Computed values

* germanium dioxide (GeO₂), Pᵢ diffusion, rutile, charge state +5: RPA+ on r2SCAN's orbitals (remark: r2SCAN's barrier changed by +0.40 eV from the smaller supercell to the larger, so it may not be converged in the cell's size; this method missed its lab check) migration barrier (along [0 0 1]) 1.74 eV
* hafnium silicate (HfSiO₄) (I4₁/amd, No. 141), Snᵢ diffusion, zircon-type, charge state +4: r²SCAN migration barrier (along [0 0 1]) 1.38 eV, upper bound on the migration barrier (in all three dimensions) 2.01 eV
* gadolinium ruthenate (Gd₂Ru₂O₇) (Fd3̄m, No. 227), oxygen vacancy (v_O) diffusion, ion charge: -2, path: the easiest: HSE06 on a learned potential's paths migration barrier 0.72 eV
* Al2O3 (C2/m), Be migration by the vacancy mechanism, θ-phase, on Al's site, paired with a vacancy of Al, charge -4: r²SCAN (remark: The guest and the vacancy have formal charges of one sign, so they may repel, and be kept together only by the definition) migration barrier (along [0 1 0]) 2.20 eV, top of the highest hop in which the guest moves 2.00 eV, upper bound on the migration barrier (within the (1 0 0) plane) 2.58 eV, upper bound on the migration barrier (in all three dimensions) 3.20 eV
* gallium arsenide (GaAs) (F4̄3m, No. 216), Snᵢ diffusion, zinc-blende, charge state +2: HSE06 migration barrier (in all three dimensions) 1.27 eV
* Sr₂Ga₃Si (strontium gallium silicide) (Fmmm, No. 69), Gaᵢ diffusion, path: the easiest: r2SCAN on a learned potential's paths migration barrier 0.59 eV
* InP, As migration by the vacancy mechanism, zinc-blende, on P's site, paired with a vacancy of P, charge -1: RPA+ on HSE06's orbitals (remark: The program warned of gap_may_close; this method missed its lab check) migration barrier (in all three dimensions) 2.11 eV
* V₆Ga₅ intermetallic (P6₃/mmc, No. 194), vanadium vacancy (Va_V) diffusion, path: the easiest: r2SCAN on a learned potential's paths migration barrier 1.25 eV
* yttrium oxyfluoride (YOF), Feᵢ diffusion, rhombohedral, charge state +1, unpaired electrons: 3: r²SCAN (remark: this method missed its lab check) migration barrier (within the (0 0 1) plane) 2.53 eV
* silicon carbide (SiC), Gaᵢ diffusion, 3C, charge state +3: RPA+ on HSE06's orbitals (remark: this method missed its lab check) migration barrier (in all three dimensions) 2.65 eV
* indium oxide (In₂O₃), Kᵢ diffusion, bixbyite, charge state +1: r²SCAN (remark: this method missed its lab check) migration barrier (in all three dimensions) 1.91 eV
* gallium nitride (GaN), Znᵢ diffusion, wurtzite, charge state +2: CCSD(T) embedded in RPA+ (remark: this method missed its lab check) migration barrier (within the (0 0 1) plane) 1.21 eV
* boron nitride (BN), Alᵢ diffusion, zinc-blende, charge state +1: RPA+ on HSE06's orbitals (remark: At the highest saddle the closed shell isn't the lowest electronic state; this method missed its lab check) migration barrier (in all three dimensions) 4.23 eV
* HfO2, B migration by the interstitial mechanism, polar orthorhombic, charge -1: RPA+ on r2SCAN's orbitals (remark: this method missed its lab check) migration barrier (along [1 0 0]) 1.19 eV
* CaF2 (Fm-3m), Cu migration by the interstitial mechanism, fluorite-type, charge +2, unpaired electrons: 1: HSE06 migration barrier (in all three dimensions) 1.98 eV
* Ti₆O (titanium oxide) (P3̄1c, No. 163), oxygen vacancy (v_O) diffusion, path: the easiest: r2SCAN on a learned potential's paths migration barrier 2.51 eV
* cadmium telluride (CdTe), Fᵢ diffusion, zinc-blende, charge state -1: r²SCAN (remark: this method missed its lab check) migration barrier (in all three dimensions) 0.98 eV
* strontium titanate (SrTiO₃) (I4/mcm, No. 140), Mnᵢ diffusion, tetragonal, charge state +2, unpaired electrons: 3: HSE06 (remark: If the spin changes on the way, to 5 unpaired electrons, the barrier in r2SCAN in the smaller cell could be as low as 1.53 eV) migration barrier (in all three dimensions) 2.09 eV
* La2O3 (P-3m1), Ni migration by the interstitial mechanism, hexagonal, charge +2, unpaired electrons: 2: HSE06 (remark: The lowest form's or the saddle's largest moves, in the smaller cell and then in HSE06, add up to over 0.8 Å, so HSE06's value is less sure) migration barrier (within the (0 0 1) plane) 0.85 eV
* zinc sulfide (ZnS) (F4̄3m, No. 216), Nᵢ diffusion, zinc-blende, charge state +1, unpaired electrons: 2: HSE06 (remark: If the spin changes on the way, to 0 unpaired electrons, the barrier in r2SCAN could be as low as 1.32 eV; If the spin changes on the way, to 0 unpaired electrons, the barrier in HSE06 could be as low as 1.35 eV; In r2SCAN, in the smaller cell, this record's own spin lies at only 1.59 eV at the highest saddle of the path with 0 unpaired electrons) migration barrier (in all three dimensions) 1.99 eV
* alpha-gallium oxide (R3̄c, No. 167), oxygen vacancy (v_O) diffusion, ion charge: -2, path: the easiest: r2SCAN on a learned potential's paths migration barrier 1.39 eV
* YAG (Y₃Al₅O₁₂) (Ia3̄d, No. 230), Cᵢ diffusion, garnet, charge state +4: r²SCAN migration barrier (in all three dimensions) 2.13 eV
* zirconia (ZrO₂), migration of the F_O–v_O pair, tetragonal, charge state +3: CCSD(T) embedded in RPA+ (remark: The guest and the vacancy have formal charges of one sign, so they may repel, and be kept together only by the definition; this method missed its lab check) migration barrier (within the (0 0 1) plane) 0.61 eV
* titanium nitride (TiN) (Fm3̄m, No. 225), migration of the P_N–v_N pair, rock-salt: r²SCAN migration barrier (in all three dimensions) 3.61 eV, top of the highest hop in which the guest moves 3.47 eV